With DFT-r2SCAN, we obtain for a (1 1 0) slab of BaCa4Cu2N4 in P4/ncc a surface formation energy of 0.9 J m-2. With DFT-r2SCAN, we obtain for the (102) surface of CaCu2Si2 in I4/mmm a surface formation energy of 1.3 J m-2. With r2SCAN+rVV10, we obtain for the (011) surface of Ba2SiTe4 in P21/m a surface formation energy of 0.3 J m-2. Calculations on a (10-13) slab of Ta4Rh3 in P6/mmm with DFT-r2SCAN yield a surface formation energy of 2.5 J m-2. With DFT-r2SCAN, we obtain for a (20-21) slab of TaMo5Te8 in P31 a surface formation energy of 0.4 J m-2. Calculations on a (0 0 1) slab of HfNb3Se2 in Cm with r2SCAN+rVV10 yield a surface formation energy of 0.7 J m-2. Calculations on a (1 0 2) slab of Sr2Si3O8 in P21/c with DFT-r2SCAN yield a surface formation energy of 0.9 J m-2. Calculations on a (0 1 0) slab of FeW4(N3)23NF in P1 with r2SCAN+rVV10 yield a surface formation energy of 0.5 J m-2. With DFT-r2SCAN, we obtain for a (0 0 1) slab of Ra5Nb10O19 in I4/mmm a surface formation energy of 0.3 J m-2. With DFT-r2SCAN, we obtain for a (0 1 1) slab of Zr2Fe2GeSi in Pmn21 a surface formation energy of 2.1 J m-2. With r2SCAN+rVV10, we obtain for a (0001) slab of K2Hf6P3Te6 in P-31m a surface formation energy of 0.4 J m-2. Calculations on a (11-20) slab of ordered In0.5Ga0.5N in R3m with DFT-r2SCAN yield a surface formation energy of 1.5 J m-2. With DFT (LDA), we obtain for a (2 1 1) slab of LaPt4Hg in F-43m a surface formation energy of 1.8 J m-2. Calculations on a (1 1 4) slab of KMnTe2 in I-4m2 with DFT-r2SCAN yield a surface formation energy of 0.1 J m-2. Calculations on a (0001) slab of Zr3N4 in R-3m with DFT-r2SCAN yield a surface formation energy of 0.9 J m-2. Calculations on a (1 2 0) slab of ordered In0.5Ga0.5Sb in Pmc21 with r2SCAN+rVV10 yield a surface formation energy of 0.5 J m-2. With r2SCAN+rVV10, we obtain for a (1 0 0) slab of AcI3 in P21/m a surface formation energy of 0.1 J m-2. Calculations on a (10-11) slab of RePt2 in P63/mmc with DFT-r2SCAN yield a surface formation energy of 2.2 J m-2. Calculations on a (2 0 -1) slab of Be2Si2SbAs3 in C2 with DFT-r2SCAN yield a surface formation energy of 1.0 J m-2. Calculations on the (01-12) surface of Rh2CuGa4 in R-3m with DFT-r2SCAN yield a surface formation energy of 1.1 J m-2. Calculations on a (1 1 1) slab of HfTaTc2 in Fm-3m with DFT-r2SCAN yield a surface formation energy of 3.2 J m-2. With DFT-r2SCAN, we obtain for a (1 0 6) slab of Zr19C16As4 in C2/m a surface formation energy of 1.9 J m-2. With DFT-r2SCAN, we obtain for the (100) surface of Mo6Cu3Zn2Al13 in Pmmm a surface formation energy of 2.0 J m-2. With DFT-r2SCAN, we obtain for the (01-12) surface of LaNiO3 in R-3c a surface formation energy of 1.7 J m-2. With r2SCAN+rVV10, we obtain for a (0001) slab of BiSnNb2S4 in P-3m1 a surface formation energy of 0.2 J m-2. With DFT-r2SCAN, we obtain for a (0001) slab of Bi2SnS4 in R-3m a surface formation energy of 0.0 J m-2. Calculations on a (10-10) slab of 2H-SiC with DFT-r2SCAN yield a surface formation energy of 2.6 J m-2. As measured, SiC (phase not stated) has a mean surface energy of 2.8 J/m² (ceramic). Calculations on a (1 0 0) slab of NaTl4In5Se10 in I4/m with r2SCAN+rVV10 yield a surface formation energy of 0.3 J m-2. Calculations on the (010) surface of K2GaAlTeSe3 in Cmmm with DFT-r2SCAN yield a surface formation energy of 0.2 J m-2. With DFT-r2SCAN, we obtain for a (0 1 1) slab of Ti2TaO2N in Pmm2 a surface formation energy of 2.1 J m-2. With DFT-PBEsol, we obtain for a (1 1 2) slab of ZrGaAl2 in P4/mmm a surface formation energy of 1.3 J m-2. With DFT-r2SCAN, we obtain for a (1 0 0) slab of BaAg2SiO4 in I222 a surface formation energy of 0.6 J m-2.